First-principles data

r2SCAN+SOC predicts that HfNb₃C₄ (space group #221) has a DOS within ~0.2 eV of EF of 0.307 states/eV per atom.
DFT-HSE06 gives MoPd₃ (space group #25) a DOS within ~0.2 eV of EF of 0.897 states/eV per atom and an average vF of 3.513 10⁵ m/s.
DFT-PBEsol predicts that Nb₂WMo (space group #35) has a DOS within ~0.2 eV of EF of 0.639 states/eV per atom, an average vF of 6.327 10⁵ m/s, a Voigt–Reuss–Hill shear modulus of 90.10 GPa, an E_Hill of 239.8 GPa, a directionally averaged bare plasma frequency of 7.341 eV and a directionally averaged resistivity–mean free path product of 7.177 10⁻¹⁶ Ω m².
DFT-PBEsol gives NbNi3Al4 (space group Pm) a DOS within ~0.2 eV of EF of 0.718 states/eV per atom, a Voigt–Reuss–Hill shear modulus of 54.18 GPa, an E_Hill of 145.0 GPa, a ν_VRH of 0.338, a longitudinal sound velocity vl (polycrystalline) of 6.133 km/s and an isotropic aggregate VS of 3.033 km/s.
LAK predicts that RuCuAl₂ (space group #186) (remark: doubtful) has a DOS within ~0.2 eV of EF of 0.439 states/eV per atom.
r2SCAN-L predicts that TiZrTaSe₆ (space group #156) (+1.5% biaxial strain in the (0001) plane, other dimensions held) has a DOS within ~0.2 eV of EF of 0.405 states/eV per atom.
MGGAC predicts that Ti₅In (space group #189) (+0.5% biaxial strain in the (0001) plane) has a DOS within ~0.2 eV of EF of 0.723 states/eV per atom.
mBEEF gives MoSi2-type Au₂Al (space group #139) a DOS within ~0.2 eV of EF of 0.231 states/eV per atom and an average vF of 11.91 10⁵ m/s.